tetragonal MgGa2GeN4 (I-4) / r²SCAN / hole mass (harmonic mean over directions): 0.524 m_e
hexagonal TaInS2 (P-6m2), uniaxially strained by -1.2% along [0001] / r²SCAN / resistivity from phonons at 300 K (in the basal plane): 47.20 μΩ cm / resistivity from phonons at 300 K (along c): 53.18 μΩ cm / electron-phonon coupling constant λ: 0.621 / electrons' mean free path at 300 K: 6.145 nm
tetragonal Nb2Tl (I4/mmm) / RPA@r2SCAN / energy of formation: 0.16 eV per atom
tetragonal V2Sn (I4/mmm) / PET-OMat-S (machine-learned potential) / volume: 16.0 Å³ per atom
rhombohedral ZnSiN2 (R3m), at p = 6 GPa / r2SCAN+D4 / volume: 10.1 Å³ per atom
monoclinic MoOBr2I2 (C2/m), (001) plane strained biaxially by +0.75% / r2SCAN+rVV10 / volume: 28.1 Å³ per atom
trigonal Sn2SSeTe2 (P3m1), (0001) plane strained biaxially by +2% / r2SCAN+D3(BJ) / density of states within about 0.2 eV of the Fermi level: 0.193 states/eV per atom / energy relative to the unstrained cell: 6.623 meV/atom / mean in-plane stress, positive in tension: 1.806 GPa
tetragonal Mn4Fe2AlPb (I4/mmm) / LDA (remark: doubtful: it relaxed to a cell whose proportions differ from the given one's by over 8%) / volume: 12.3 Å³ per atom
trigonal In2GaTe2Se (P-3m1) / PBEsol / lowest optical phonon at the zone centre (negative if imaginary): 58.77 cm⁻¹ / resistivity from phonons at 300 K (in the basal plane): 22.97 μΩ cm / resistivity from phonons at 300 K (along c): 25.67 μΩ cm / electron-phonon coupling constant λ: 0.738 / electrons' mean free path at 300 K: 5.226 nm
Rb2K3LiO2Te (Pmm2) / r²SCAN / density: 2.756 g/cm³ / mean distance to the nearest neighbour: 2.526 Å / lattice constant a: 5.304 Å / lattice constant b: 5.450 Å / lattice constant c: 9.480 Å / mean distance from the Li site to its 2 nearest neighbours: 1.771 Å
monoclinic Ga2Al2Te5Se (Cm) / r2SCAN+D4+SOC (remark: doubtful: it includes the strain energy of another functional's geometry) / energy of formation: -0.47 eV per atom
BeLi2Cl4 (I-42m) / PBEsol / volume: 21.4 Å³ per atom
Pb2HgSn3Se6 (C2/m) / r²SCAN / shortest distance from Sn to its first shell of neighbours: 2.711 Å / longest distance from Sn to its first shell of neighbours: 3.483 Å
tetragonal HfAgZn (P4/nmm) / r²SCAN / resistivity at 300 K: 26.1 μΩ cm
tetragonal MgB2GeN4 (I-42m), uniaxial ε_[100] = +2.4%, ε⊥ = 0 / G0W0+BSE / refractive index at 589 nm with excitons: 2.292
orthorhombic Li2PtS2 (Cmc21) / PBEsol / hole mass (harmonic mean over directions): 0.912 m_e / shear modulus (Hill average): 13.82 GPa / Young's modulus (Hill average): 37.86 GPa / Poisson's ratio (Hill average): 0.370 / longitudinal speed of sound in a polycrystal: 3.435 km/s
tetragonal LaPtZnAl2 (I4mm) / SevenNet-l3i5 (machine-learned potential) / energy of formation: -0.84 eV per atom
Co2Pt2IrAl (P4mm), on the lattice of Co2Pt2NiAl / PBEsol / density of states within about 0.2 eV of the Fermi level: 1.032 states/eV per atom / spin polarisation near the Fermi level: -33.40 % / largest spin moment on one atom: 1.787 μB
tetragonal MnSe (I-4m2) / DD-r2SCANH / largest spin moment on one atom: 4.518 μB
monoclinic ZrWSn2Se6S2 (C2/m) / r2SCAN+D3(BJ)-ATM / energy of formation: -0.68 eV per atom
cubic BaF2, starting from the CaF2 prototype / optB88-vdW / energy of formation: -4.29 eV per atom [measured: formation enthalpy -1207.1 kJ/mol (298 K)]
orthorhombic ordered Sn0.375Si0.125Ge0.5 (Amm2), (100) plane strained biaxially by +1% / MACE-MPA-0 (machine-learned potential) (remark: without LO-TO splitting) / top optical phonon: 294 cm⁻¹
trigonal GaSiIO6 (P312) / SevenNet-l3i5 (machine-learned potential) / volume: 10.3 Å³ per atom
rhombohedral CNH6F (R3m), (0001) plane strained biaxially by +0.5% / PBEsol+D3(BJ) / calculated smallest direct gap: 6.770 eV
cubic LiRhIn2 (Fm-3m) / HSE06 / volume: 16.8 Å³ per atom
tetragonal LuMnNO (P4/mmm) / r²SCAN (remark: not the ground state; without LO-TO splitting) / top optical phonon: 509 cm⁻¹
tetragonal MgHg2Zn2Te5 (I-4m2) / PET-MAD-S 1.6 (machine-learned potential) / elastic constant C44: 22.54 GPa / Poisson's ratio (Hill average): 0.328 / longitudinal speed of sound in a polycrystal: 3.192 km/s / transverse speed of sound in a polycrystal: 1.615 km/s / elastic Debye temperature: 169.4 K
triclinic Zn2SnSiAsP3 (P1) / LDA (remark: doubtful) / mean electron mass: 0.18 electron masses
monoclinic KAg2PO3S (Cm), with the lattice vectors of KNa2PO3S / M05-2X / calculated band gap: 5.51 eV
orthorhombic Ca2ZnO3 (Pnma) / PBEsol / energy of formation: -2.47 eV per atom
cubic TiAgSn (F-43m) / OFR2 (remark: not the ground state) / calculated band gap: 0.00 eV
Ga3NAs2 (P3m1), at 6 GPa / HSE06 / density of states within about 0.2 eV of the Fermi level: 0.062 states/eV per atom